Computed values

| Crystal | Space group | System | Functional | E_strain [meV atom⁻¹] | Mean biaxial stress (tension positive) [GPa] |
|---|---|---|---|---|---|
| trigonal ordered W0.5Mo0.5N | P-3m1 | (0001) plane strained biaxially by +2.4% | SevenNet-l3i5 (machine-learned potential) | 17.97 | 10.60 |